{"formula": "(22-43) twin plane in WC-type WC", "xc": "RPBE", "remark": "not checked against measurements", "grain boundary energy [J m-2]": 3.921}
{"formula": "Σ21(541) STGB (tilt axis [-111]) in fcc-Rh", "xc": "PBEsol", "remark": "the same calculation in r2SCAN missed its lab check; a lower structure may exist", "grain boundary energy [J m-2]": 1.685}
{"formula": "Σ51 (551)[1-10] symmetric tilt grain boundary in rock-salt TiC", "xc": "RPBE", "remark": "not checked against measurements", "grain boundary energy [J m-2]": 1.590}
{"formula": "(103) twin grain boundary in monoclinic HfO₂", "xc": "HSE06", "remark": "not checked against measurements; a lower structure may exist; may depend on the cell's size", "grain boundary energy [J m-2]": 1.501}
{"formula": "Σ9 (114)[1-10] symmetric tilt grain boundary in CsCl-type IrAl", "xc": "r²SCAN", "remark": "not checked against measurements", "grain boundary energy [J m-2]": 1.361, "ΔV/A [Å]": 0.48}
{"formula": "Σ3 asymmetric tilt grain boundary joining (55-1) and (117) planes about a [1-10] tilt axis in CsCl-type RuAl", "xc": "RPBE", "remark": "not checked against measurements", "grain boundary energy [J m-2]": 1.273}
{"formula": "Σ27 (115)[1-10] symmetric tilt grain boundary in fcc Al", "xc": "r²SCAN", "remark": "this method missed its lab check", "grain boundary energy [J m-2]": 0.567, "ΔV/A [Å]": 0.20}
{"formula": "(431) twin/matrix interface in β-Sn", "xc": "RPBE", "remark": "the same calculation in r2SCAN missed its lab check; a lower structure may exist; sensitive to the k-points", "grain boundary energy [J m-2]": 0.152}